Simulation summary

Formula; Space group; Case; Theory; Remark; Result
CaHfIr; P4/nmm; (100) surface, 4.5 Å film; PBEsol; doubtful; electronic density of states near the Fermi level (within about 0.2 eV) 0.807 states/eV per atom
Ag8Sn; I4/mmm; (001) surface, 6.1 Å film; PBEsol; doubtful; electronic density of states near the Fermi level (within about 0.2 eV) 0.255 states/eV per atom
orthorhombic In6 Mg5 Sr1(010); Cmmm; film thickness 14.2 Å; HSE06; doubtful; electronic density of states near the Fermi level (within about 0.2 eV) 0.397 states/eV per atom
monoclinic Ir1 Y8 Zn2(110); C2/m; film thickness 4.8 Å; PBEsol; -; electronic density of states near the Fermi level (within about 0.2 eV) 1.238 states/eV per atom
MgNi2Cu3; R-3m; (0001) surface, 12.5 Å film; BEEF-vdW; doubtful; electronic density of states near the Fermi level (within about 0.2 eV) 0.731 states/eV per atom
monoclinic In2 Nb5(001); C2/m; film thickness 14.7 Å; r2SCAN+SOC; -; electronic density of states near the Fermi level (within about 0.2 eV) 0.893 states/eV per atom
tetragonal Al4 Cr1 Ru5; P4/mmm; -; r2SCAN+rVV10; -; "electronic density of states near the Fermi level (within about 0.2 eV) 0.678 states/eV per atom; electron spin polarization in an energy window around E_F 19.10 %; maximum atom-resolved spin moment 1.899 Bohr magnetons"
tetragonal Al3 Mn2 Ni1(110); P4/mmm; film thickness 5.9 Å; PBEsol; -; "electronic density of states near the Fermi level (within about 0.2 eV) 0.786 states/eV per atom; maximum atom-resolved spin moment 2.916 Bohr magnetons"
tetragonal Cr1 Nb2 Ru1; P4/mmm; -; mBEEF; -; "electronic density of states near the Fermi level (within about 0.2 eV) 0.405 states/eV per atom; average v_F 4.290 10⁵ m/s"
Sc5Au4In; P4/mmm; -; LDA; -; electronic density of states near the Fermi level (within about 0.2 eV) 0.829 states/eV per atom
tetragonal Ag8 In1(100); I4/mmm; film thickness 4.3 Å; r2SCAN; doubtful; electronic density of states near the Fermi level (within about 0.2 eV) 0.229 states/eV per atom
Co2Pd2Ni; R3m; -; PBEsol; -; "electronic density of states near the Fermi level (within about 0.2 eV) 1.173 states/eV per atom; electron spin polarization in an energy window around E_F -60.36 %; Voigt–Reuss–Hill shear modulus 92.22 GPa; E_VRH 242.6 GPa; c11 376.3 GPa; c12 151.3 GPa"
tetragonal Co4 Cr1(001); I4/m; film thickness 3.4 Å; PBEsol; doubtful: the cells may be in different spin or electronic states, so their differences needn't come from the stated change; "electronic density of states near the Fermi level (within about 0.2 eV) 1.554 states/eV per atom; electron spin polarization in an energy window around E_F -0.79 %; maximum atom-resolved spin moment 3.441 Bohr magnetons"
tetragonal Cu1 Nb1 Pt1 Rh1(100); I-4m2; film thickness 3.9 Å; HSE06; -; electronic density of states near the Fermi level (within about 0.2 eV) 0.321 states/eV per atom
trigonal In2 Pd4 Ti3(10-10); P-3m1; film thickness 7.7 Å; HSE06; -; "electronic density of states near the Fermi level (within about 0.2 eV) 0.485 states/eV per atom; electron spin polarization in an energy window around E_F -2.45 %; maximum atom-resolved spin moment 1.007 Bohr magnetons"
cubic Ga12 Mn1(001); Im-3; film thickness 7.5 Å; HSE12s; doubtful; electronic density of states near the Fermi level (within about 0.2 eV) 0.317 states/eV per atom
Ba4PdCuZn2; P-6m2; (11-20) surface, 6.7 Å film; PBEsol; doubtful; electronic density of states near the Fermi level (within about 0.2 eV) 0.962 states/eV per atom
rhombohedral Co3 Fe1 Ni3(11-20); R3m; film thickness 6.1 Å; r2SCAN; -; "electronic density of states near the Fermi level (within about 0.2 eV) 0.818 states/eV per atom; electron spin polarization in an energy window around E_F -68.65 %; maximum atom-resolved spin moment 3.236 Bohr magnetons"
rhombohedral ordered In0.75Al0.25P; R-3m; -; rVV10; -; electronic density of states near the Fermi level (within about 0.2 eV) 0.513 states/eV per atom
Ag4 Ni1 Sc5; -; (110) film, thickness ≈ 9 Å, indices referred to the ordered cell, Cu substituted for the outermost Ag; PBEsol; -; electronic density of states near the Fermi level (within about 0.2 eV) 0.976 states/eV per atom
Ti3Te; Pm-3m; (111) surface, 7.1 Å film; HSE06; -; electronic density of states near the Fermi level (within about 0.2 eV) 1.081 states/eV per atom
trigonal C2 Ga2 Nb3 V1(11-20); P3m1; film thickness 7.7 Å; r2SCAN; -; electronic density of states near the Fermi level (within about 0.2 eV) 0.659 states/eV per atom
Ti2Ta2Zn; Fmmm; -; PBEsol; -; electronic density of states near the Fermi level (within about 0.2 eV) 1.275 states/eV per atom
tetragonal B1 Ir2 Zn2; P4/mbm; -; MS-PBEl; -; electronic density of states near the Fermi level (within about 0.2 eV) 0.390 states/eV per atom
tetragonal Ag2 Ba1 Zn2(100); I4/mmm; film thickness 9.4 Å; PBEsol; -; electronic density of states near the Fermi level (within about 0.2 eV) 0.462 states/eV per atom
tetragonal Cu1 Ni4(110); I4/m; film thickness 11.7 Å; HSE12s; doubtful: the cells may be in different spin or electronic states, so their differences needn't come from the stated change; "electronic density of states near the Fermi level (within about 0.2 eV) 0.200 states/eV per atom; electron spin polarization in an energy window around E_F 13.27 %; maximum atom-resolved spin moment 1.046 Bohr magnetons"
Pd2Au3Sn2; C2/m; (110) surface, 9.8 Å film; WC; -; electronic density of states near the Fermi level (within about 0.2 eV) 0.447 states/eV per atom
orthorhombic S4 Sn1 W1; Pmmn; sheet, thickness of 2 layers; HSE06; -; electronic density of states near the Fermi level (within about 0.2 eV) 0.186 states/eV per atom
tetragonal Ca1 P1 Pd2 Si1(100); I4mm; film thickness 4.1 Å; HSE06; -; electronic density of states near the Fermi level (within about 0.2 eV) 0.382 states/eV per atom
CrB-type titanium monoboride; -; -; PBEsol; -; "electronic density of states near the Fermi level (within about 0.2 eV) 0.532 states/eV per atom; average v_F 3.740 10⁵ m/s"
Sr2NiCu3Si2; P3m1; (11-20) surface, 4.1 Å film; PBEsol; -; electronic density of states near the Fermi level (within about 0.2 eV) 0.649 states/eV per atom
Au2 Ba1 Mg1; -; (11-20) film, thickness ≈ 14 Å, indices referred to the ordered cell, Cu substituted for the outermost Au; HSE06; -; electronic density of states near the Fermi level (within about 0.2 eV) 0.458 states/eV per atom